According to DFT (r2SCAN), AlZr4Ge7 [I-4m2, No. 119] has an electric field gradient Vzz at Al of -1.79 ×10²¹ V/m², an Al quadrupolar asymmetry parameter ηQ of 0.00, an Al quadrupolar coupling constant CQ (absolute value) of 6.36 MHz and a highest zero-field quadrupole resonance frequency of the Al nuclei of 1.91 MHz.
At the DFT (r2SCAN) level, TlIrS2O8 [P-3, No. 147] shows a valence-band separation Ev1 − Ev2 of 0.28 eV.
At the DFT (r2SCAN) level, Sn2Ir2Sr [I4/mmm, No. 139] shows a reflectivity for light of wavelength 450 nm of 51 %, a reflectivity for light of wavelength 550 nm of 54 %, a reflectivity for light of wavelength 633 nm of 53 % and a reflectivity for light of wavelength 650 nm of 52 %.
At the DFT (r2SCAN) level, ZrAs2 (zirconium diarsenide) [P4/nmm, No. 129] shows an electric field gradient Vzz at Zr of 0.38 ×10²¹ V/m², a Zr quadrupolar asymmetry parameter ηQ of 0.00, a Zr quadrupolar coupling constant CQ (absolute value) of 1.63 MHz and a highest zero-field quadrupole resonance frequency of the Zr nuclei of 0.489 MHz.
According to DFT (r2SCAN), RhTaTi3 [C2/m, No. 12] has a 400–700 nm absorption cross section per volume of a sphere in water in the small-particle limit of 13 μm²/μm³ and a 700–1350 nm absorption cross section per volume of a sphere in water in the small-particle limit of 3.8 μm²/μm³.
According to DFT (r2SCAN), Zn4Ni5Nb [P4/mmm, No. 123] has a 400–700 nm absorption cross section per volume of a sphere in water in the small-particle limit of 21 μm²/μm³ and a 700–1350 nm absorption cross section per volume of a sphere in water in the small-particle limit of 4.6 μm²/μm³.
At the DFT (r2SCAN) level, LaAl2Ge2 [I4/mmm] shows an interband ε2 averaged over 800–2500 nm of 27.
According to DFT (r2SCAN), GaPt2Ni5Si2 [P4/mbm, No. 127] has a reflectivity for light of wavelength 450 nm of 54 %, a reflectivity for light of wavelength 550 nm of 58 %, a reflectivity for light of wavelength 633 nm of 60 % and a reflectivity for light of wavelength 650 nm of 60 %.